{"formula": "Ni6PtW", "sg": "P4/mmm, no. 123", "xc": "DFT (PBEsol)", "DOS within ~0.2 eV of EF [states/eV per atom]": 0.782}